Calculated properties

DFT-HSE06 run on 4H-SiC (P63mc), interstitial B, 4H polytype, charge +1 (remark: from a small supercell, whose images affect the defect strongly) finished: on-site force constant of B along the softest direction = 10.9 eV/Å², B self-force constant in the principal direction of intermediate stiffness = 13.7 eV/Å², on-site force constant of B along the stiffest direction = 13.7 eV/Å²